r2SCAN predicts that Fe3Pb in P63/mmc (remark: without LO-TO splitting) has a top zone-centre optical mode of 249 1/cm.

BLYP predicts that Al2NP in P3m1 (+0.5% biaxial strain in the (0001) plane) has an energy difference ΔE with respect to the unstrained lattice of 0.496 meV/atom and a direction-averaged in-plane stress σ$_{ip}$ (positive for tension) of 0.996 GPa.